First-principles data

Task: estimate the HSE06 result for orthorhombic Zr2Al3 (#43).
Answer: average volume per atom 18.5 Å^3/atom

Task: estimate the vdW-DF-cx result for Y3N (R-3c).
Answer: average volume per atom 22.7 Å^3/atom

Task: estimate the PBEsol result for monoclinic RbK3Zn2As2H2 (#6) (uniaxial strain ∥ [001]: -1.2%).
Answer: average volume per atom 25.6 Å^3/atom

Task: estimate the PET-MAD-S 1.6 (machine-learned potential) result for zinc-blende GaSb (#216).
Answer: average volume per atom 28.9 Å^3/atom

Task: estimate the PBEsol result for monoclinic TiSi (#11).
Answer: average volume per atom 14.5 Å^3/atom

Task: estimate the r2SCAN+SOC result for Zr8Pd (I4/mmm).
Answer: average volume per atom 21.8 Å^3/atom

Q: What does HISS give for orthorhombic PbGe2Si2 (#44)?
A: The average volume per atom is 24.2 Å^3/atom.

Task: estimate the PBEsol result for tetragonal ZrV2B2 (#139).
Answer: average volume per atom 11.4 Å^3/atom

Task: estimate the SOGGA result for Ca2FeN2 (C2/m) (remark: not the ground state).
Answer: average volume per atom 14.7 Å^3/atom

Task: estimate the PET-OMat-S (machine-learned potential) result for monoclinic Sr2SnGe2 (#10).
Answer: average volume per atom 28.8 Å^3/atom

Task: estimate the WC result for AgScS2 (I-42d).
Answer: average volume per atom 23.3 Å^3/atom

Q: What does PBEsol give for tetragonal RuMo5Al2 (#115)?
A: The average volume per atom is 14.7 Å^3/atom.

Task: estimate the SevenNet-0 (machine-learned potential) result for tetragonal Ta2CoRu5 (#139).
Answer: average volume per atom 14.5 Å^3/atom

Task: estimate the PBE0-1/3 result for rhombohedral Pb5SSe3Te (#160).
Answer: average volume per atom 29.6 Å^3/atom

Q: What does HSE06 give for hexagonal HfP2 (#191)?
A: The average volume per atom is 16.0 Å^3/atom.

Q: What does PBEsol give for rhombohedral Sr2RhZn (#160)?
A: The average volume per atom is 31.3 Å^3/atom.

Task: estimate the r²SCAN result for CsAuF6 (R-3).
Answer: average volume per atom 17.8 Å^3/atom

Task: estimate the vdW-DF-cx result for trigonal Al2BP3 (#156) (ε_biax = -1.5% in the (0001) plane).
Answer: average volume per atom 17.2 Å^3/atom

Task: estimate the rVV10 result for monoclinic Bi2Te2Se (#12).
Answer: average volume per atom 34.0 Å^3/atom

Task: estimate the HSE06 result for monoclinic LiSr2LaSe4 (#10).
Answer: average volume per atom 28.7 Å^3/atom

Q: What does PBEsol give for orthorhombic NiCoAl (#63)?
A: The average volume per atom is 11.3 Å^3/atom.

Q: What does r²SCAN give for Cu2AgAlS4 (I-42m)?
A: The average volume per atom is 19.1 Å^3/atom.

Q: What does HSE06 give for orthorhombic Al2B3As3Sb2 (#44) (at 8 GPa)?
A: The average volume per atom is 17.6 Å^3/atom.

Task: estimate the PET-OMat-S (machine-learned potential) result for tetragonal Ti2Au (#140).
Answer: average volume per atom 17.9 Å^3/atom